Formula	System	Functional	Remark	IR intensity increase ΔI per cell, as one line of the same peak height [km/mol]
SiO2(101) (α-cristobalite, 4.9 single silanols/nm²)	gain peak (mostly the scissor of CH2 bonded to two C) in the infrared difference spectrum (after less before, reacting groups only, field normal to the surface, 20 cm-1 line width) of the step O-H* + Ru(EtCp)(dmpd) → O-Ru(EtCp)* + Hdmpd (dmpd = 2,4-dimethylpentadienyl), 1.6 nm² cell	r2SCAN+rVV10	not checked against measurements; the product may have lower forms	2.4
clean Si(001)-2×1	gain peak (mostly the Si-H stretch of SiH bonded to three Si) in the infrared difference spectrum (after less before, reacting groups only, field normal to the surface, 20 cm-1 line width) of the step SiH4(g) → SiH3* + H* (at neighbouring atoms of two dimers in one row (bare Si and bare Ge)), 2.4 nm² cell	r2SCAN+rVV10	not checked against measurements; this method's intensities are noisy on Si and Ge, and weak ones by twofold or more; the product may have lower forms	8.8